{"compound": "H-terminated GaN(0001) apart from the reaction site", "system": "reaction C2H5* → H* + C2H4(g) (β-hydride elimination; the group's β H atom goes to a surface Ga atom that is two bonds from its site) at two neighbouring top atoms (Ga-C2H5 and Ga-H), 0.75 ML H coverage, 1.05 nm² surface cell", "method": "r2SCAN+rVV10", "transition-state interatomic distance of the H–Ga bond made in the reaction [Å]": 1.59, "TS bond length of the C–H bond that is cleaved [Å]": 1.94, "transition-state interatomic distance of the Ga–C bond broken in the reaction, smaller of two values [Å]": 2.19, "transition-state interatomic distance of the Ga–C bond broken in the reaction, larger of two values [Å]": 3.04, "lower bound on the TS imaginary frequency [cm⁻¹]": 281}
{"compound": "fluorinated β-Ga2O3(010), θ(F) = 11.6 nm⁻²", "system": "ligand transfer F* + AlH(CH3)2 → H* + AlF(CH3)2, which hands H to a top Ga atom (originally bonded to 3 F and 2 O), 1.37 nm² surface cell", "method": "r2SCAN+rVV10", "remark": "the surface is metastable, as it has a lower form", "r(H-Ga) at the TS, bond formed [Å]": 1.55, "r(Al-F) at the TS, bond formed [Å]": 2.60, "Al-H separation at the saddle point (bond broken in the reaction) [Å]": 1.99, "F-Ga separation at the saddle point (bond broken in the reaction) [Å]": 2.54, "lower bound on the magnitude of the transition-state imaginary frequency [cm⁻¹]": 70}